Simulation summary

r2SCAN run on Ba2Ag4Zn3Sn (space group P-4m2) finished: absorption cross section per particle volume (C_abs/V) for a small sphere immersed in water, 400 to 700 nm = 25 μm²/μm³, absorption cross section per particle volume (C_abs/V) for a small sphere immersed in water, 700 to 1350 nm = 4.0 μm²/μm³
r2SCAN run on Mg8AuAl2 (space group Immm) finished: absorption cross section per particle volume (C_abs/V) for a small sphere immersed in water, 400 to 700 nm = 7.2 μm²/μm³, absorption cross section per particle volume (C_abs/V) for a small sphere immersed in water, 700 to 1350 nm = 2.8 μm²/μm³
r2SCAN run on Ca2AgSn8 (space group P4/mmm) finished: absorption cross section per particle volume (C_abs/V) for a small sphere immersed in water, 400 to 700 nm = 11 μm²/μm³, absorption cross section per particle volume (C_abs/V) for a small sphere immersed in water, 700 to 1350 nm = 1.9 μm²/μm³
r2SCAN run on CaMg5Au6 (space group P2/m) finished: absorption cross section per particle volume (C_abs/V) for a small sphere immersed in water, 400 to 700 nm = 11 μm²/μm³, absorption cross section per particle volume (C_abs/V) for a small sphere immersed in water, 700 to 1350 nm = 1.9 μm²/μm³
r2SCAN run on Hf3Pd4Zn4 (space group Immm) finished: absorption cross section per particle volume (C_abs/V) for a small sphere immersed in water, 400 to 700 nm = 19 μm²/μm³, absorption cross section per particle volume (C_abs/V) for a small sphere immersed in water, 700 to 1350 nm = 5.0 μm²/μm³
r2SCAN+rVV10 run on Sr2NiZn (space group R3m) finished: absorption cross section per particle volume (C_abs/V) for a small sphere immersed in water, 400 to 700 nm = 34 μm²/μm³, absorption cross section per particle volume (C_abs/V) for a small sphere immersed in water, 700 to 1350 nm = 9.2 μm²/μm³
r2SCAN run on MgCu3Zn9 (space group C2/m) finished: absorption cross section per particle volume (C_abs/V) for a small sphere immersed in water, 400 to 700 nm = 9.9 μm²/μm³, absorption cross section per particle volume (C_abs/V) for a small sphere immersed in water, 700 to 1350 nm = 2.0 μm²/μm³
r2SCAN run on V3C (space group Cmcm) finished: absorption cross section per particle volume (C_abs/V) for a small sphere immersed in water, 400 to 700 nm = 9.9 μm²/μm³, absorption cross section per particle volume (C_abs/V) for a small sphere immersed in water, 700 to 1350 nm = 3.8 μm²/μm³